TiCr2Te2S4 (Cm) | PET-OMat-S (machine-learned potential) (remark: doubtful: it includes the strain energy of another functional's geometry) | ΔE_mix vs. C2/m TiCr2Te6 and C2/m TiCr2S6: -40.11 meV atom⁻¹